DFT results

CoY₇S₅ [Cmcm]
functional: r²SCAN
mean atoms-in-molecules (AIM) charge on Y: 1.57 e
mean atoms-in-molecules (AIM) charge on Co: -2.54 e
mean atoms-in-molecules (AIM) charge on S: -1.69 e

Sn₂MnNaCl₈ [P2/m]
functional: r2SCAN+U+rVV10
electron occupation of the 3d subshell per manganese atom: 5.2
centre of gravity of the occupied Mn 3d states with respect to the Fermi energy: -3.79 eV
electron occupation of the 5s subshell per tin atom: 1.8
centre of gravity of the occupied Sn 5s states with respect to the Fermi energy: -5.20 eV
electron occupation of the 5p subshell per tin atom: 1.4
electron occupation of the 3p subshell per chlorine atom: 5.5

CsSmW2O8 [P-3m1]
functional: r2SCAN shifted to the HSE06 gap
remark: 4f levels left out
energy at which direct absorption first reaches 1 per micrometre: 6.25 eV
calculated absorption onset energy minus bandgap: 0.10 eV
energy at which direct absorption first reaches 10 per micrometre: 6.47 eV
absorption coefficient at 589 nm from direct transitions: 0.00 per μm
limiting efficiency of a 0.5-micrometre-thick solar cell based on the direct absorption spectrum: 0.0 %

MgSc₂YO [P4/mmm]
functional: r²SCAN
rigidity modulus: 57.5 GPa
elastic modulus (E): 140 GPa
Poisson's ratio: 0.22
calculated density: 3.73 g/cm^3
bulk modulus of elasticity: 83.0 GPa
A^U: 0.45

Pt₂CoLa₆Br₃ [C2/m]
functional: r2SCAN+rVV10
average volume per atom: 29.5 Å3/atom

V₂KCsCl₈ [R-3]
functional: r2SCAN+U+rVV10
calculated minimum vertical gap between the valence and conduction bands: 2.31 eV

Ca2Ru12P7 [P-6], 99Ru Mössbauer spectrum
functional: r²SCAN
mean isomer shift δ with respect to metallic ruthenium: -0.43 mm/s

NiLaAs₂ [I-4m2]
functional: r²SCAN
bulk modulus B0: 99 GPa

Al₃Zn₃Ta₂ [Pmmm]
functional: r²SCAN
maximum ρλ over the transport axes: 15.6 ×10⁻¹⁶ Ω m²

PdBaNaF₆ [C2]
functional: r²SCAN
electron effective mass m*: 15.00 mₑ

Ni7Ge4 [P-6m2]
functional: r²SCAN
imaginary part of the dielectric constant due to interband transitions at 3 eV: 9.0
imaginary part of the dielectric constant due to interband transitions at 5 eV: 12

HfCo3B2 [P6/mmm]
functional: r²SCAN
mean atoms-in-molecules (AIM) charge on Hf: 1.81 e
mean atoms-in-molecules (AIM) charge on Co: -0.30 e
mean atoms-in-molecules (AIM) charge on B: -0.45 e

Ir₃MgLa₂Ge₄ [P-4m2]
functional: r²SCAN
reflectivity for light of wavelength 450 nm: 39 %
reflectivity for light of wavelength 550 nm: 44 %
reflectivity for light of wavelength 633 nm: 48 %
reflectivity for light of wavelength 650 nm: 51 %

NpNi₂Na₂S₄ [C2/m]
functional: r²SCAN
effective electron mass in the b direction: 1.8 mₑ
conduction-band effective mass 5° off the bc-plane normal: 5.1 mₑ
me* (5° from [001]): 9.5 mₑ

ordered Ta₀.₅Nb₀.₅Mo [F-43m]
functional: r²SCAN
absorption cross section per unit volume of a small sphere in water from 400 to 700 nm: 10 μm²/μm³
absorption cross section per unit volume of a small sphere in water from 700 to 1350 nm: 4.0 μm²/μm³

UMn₂Na₃Te₆ [C2/m]
functional: r2SCAN+rVV10
shortest Mn–Te bond length: 2.92 angstrom
shortest U–Te bond length: 3.00 angstrom
shortest Na–Te bond length: 3.14 angstrom